DFT results

Calculations on TiNbMo (P3m1, no. 156) with OFR2 (remark: doubtful: it includes the strain energy of another functional's geometry) yield a heat of formation of -0.1 eV atom⁻¹.
Calculations on Co-site Mg in Co$_{2}$AlSi$_{2}$ (P-3m1, no. 164) (1-in-12 replacement) with HSE yield a substitutional energy of 2.4 eV.
Calculations on the (001) Y$_{3}$PSb$_{2}$ surface (I4/mmm, no. 139) (8.9 Å thin film) with HSE yield a near-Fermi-level density of states (DOS, window half-width ≈ 0.2 eV) of 0.073 states/eV per atom.
Calculations on the (100) surface of MoCoNi2Si5 (I-4m2) (3.8 Å film) with HSE yield a workfunction of 4.6 eV.
With HSE, we obtain for Ge3Si (Pmm2) a calculated minimum direct energy gap of 0.670 eV.
Calculations on As substituting for O (site 2 of 3) in BaSn2O3 (Pca21) (1 in 12) with PBEsol+D3(BJ) (remark: doubtful: it includes the strain energy of another functional's geometry) yield a substitutional energy of 4.8 eV.
With GGA-PBEsol, we obtain for a neutral C vacancy (site 1 of 3) in Sn2Si4C5Ge (P2) (24-atom cell, from the pure elements) an E$_{form}$ of -1.2 eV.
With r²SCAN, we obtain for the (100) ZrNb$_{2}$C$_{2}$ surface (Immm, no. 71) (9.7 Å thin film) an E$_{surf}$ of 3.2 J m⁻².
With r²SCAN+D3(BJ), we obtain for the (001) surface of Sc2ZrN3 (Immm) (14.3 Å film) a workfunction of 2.2 eV.
Calculations on Tl substituting for Hg (2-fold site) in Hg3PI3 (Pm) (1 in 12) with MGGAC yield a total magnetic moment per cell of 0.999 μB and a maximum site-projected spin moment of 0.251 μB.
Calculations on the (100) Pd$_{5}$Sn surface (C2/m, no. 12) (12.4 Å thin film) with HSE12 (remark: doubtful: it includes the strain energy of another functional's geometry) yield an E$_{surf}$ of 1.4 J m⁻².
Calculations on a neutral Te-on-Ti antisite (next to 6 Se) in ZrTiSe3Te (Pm) (24-atom cell, from the pure elements) with r²SCAN+SOC (remark: doubtful: it includes the strain energy of another functional's geometry) yield an E$_{form}$ of 4.3 eV.
Calculations on a neutral H interstitial in PdNb2S6 (C2/m) (27-atom cell) with rev-vdW-DF2 yield a near-Fermi-level density of states (DOS, window half-width ≈ 0.4 eV) of 0.189 states/eV per atom.
With r²SCAN, we obtain for Ta12IrRh3 (Fm-3) a heat of formation of -0.4 eV atom⁻¹.
Calculations on MoNi5 (Cmmm) with EAM (force field) yield a lowest ω$_{opt}$(Γ) (< 0 if imaginary) of 164.7 1/cm.
Calculations on the (11-20) La$_{2}$PdCuGe$_{2}$ surface (P-6m2, no. 187) (8.6 Å thin film) with r²SCAN yield an E$_{surf}$ of 1.3 J m⁻².
With BEEF-vdW, we obtain for a 2D sheet of VSn$_{2}$S$_{4}$Se$_{2}$ (C2/m, no. 12) (2L) a maximum site-projected spin moment of 1.107 μB.
With HSE, we obtain for the (100) surface of PdAu3In2 (C2/m) (5.9 Å film) (remark: doubtful: the k-mesh, or the interpolation on it, may be too coarse) a workfunction of 4.4 eV.
Calculations on the (101) surface of Cs2RuO2Cl4 (I4/mmm) (11.6 Å film) with HSE yield an E$_{surf}$ of 0.1 J m⁻².
Calculations on the (100) surface of LaRhGeO (P4/nmm) (6.2 Å film) with r²SCAN yield an E$_{surf}$ of 1.4 J m⁻².
With HSE, we obtain for O-site F (next to 1 Ni and 3 Sc) in CaSc$_{4}$NiO$_{8}$ (R3m, no. 160) (1-in-16 replacement) a calculated max. energy gap near E$_{F}$ of 2.465 eV, a calculated energy gap between occupied and unoccupied states of 2.465 eV, a total magnetic moment per cell of 3 μB and a maximum site-projected spin moment of 1.739 μB.
With DSH, we obtain for ThCdNAs (R-3m, no. 166) a calculated max. energy gap near E$_{F}$ of 1.159 eV and a calculated energy gap between occupied and unoccupied states of 1.159 eV.
Calculations on MgMnAu$_{2}$ (Fm-3m, no. 225) with GGA-PBEsol yield a lowest ω$_{opt}$(Γ) (< 0 if imaginary) of 76.96 1/cm.
With vdW-DF-cx, we obtain for a neutral Ti antisite on the In site in Ti$_{3}$Rh$_{2}$In$_{3}$ (P-62m, no. 189) (24-atom supercell, referenced to the pure elements) (remark: doubtful: it includes the strain energy of another functional's geometry) an E$_{form}$ of 0.8 eV.